Simulation summary

[r²SCAN] In4Al4As5PSb2 in P1: reciprocal of the direction-averaged inverse hole effective mass = 0.175 m₀, energy of mixing ΔE_mix (reference states: In2Al2P3Sb and In2Al2As3Sb, both in space group Cm) = 1.127 meV per atom
[PBEsol] cubic Sr3BaPo4 in Pm-3m: reciprocal of the direction-averaged inverse hole effective mass = 0.243 m₀, Voigt–Reuss–Hill shear modulus = 17.78 GPa, Young's modulus E in the Hill approximation = 44.70 GPa, highest zone-center phonon frequency of the computed cell = 111.0 cm-1, energy of mixing ΔE_mix (reference states: BaPo and SrPo, both in space group Fm-3m) = 14.41 meV per atom, Poisson's ratio from the Hill-averaged bulk and shear moduli = 0.257
[GAM] monoclinic Cd3LiRbO4 in Cm: reciprocal of the direction-averaged inverse hole effective mass = 0.986 m₀
[HSE06] Mg2AgInS4 in Cm (remark: doubtful): reciprocal of the direction-averaged inverse hole effective mass = 0.900 m₀
[r²SCAN] hexagonal GaAl3BaO7 in P63 (remark: doubtful: two programs disagree under PBEsol): reciprocal of the direction-averaged inverse hole effective mass = 3.408 m₀
[r²SCAN] monoclinic Al5InPAs5 in Cm: reciprocal of the direction-averaged inverse hole effective mass = 0.264 m₀
[HSE12s] tetragonal TaAgN2 in I-42d: reciprocal of the direction-averaged inverse hole effective mass = 0.849 m₀
[r2SCAN+D3(BJ)] monoclinic HgAg2GeS3Te in Cm (remark: doubtful: the gap is so narrow that the bands may be inverted): reciprocal of the direction-averaged inverse hole effective mass = 0.689 m₀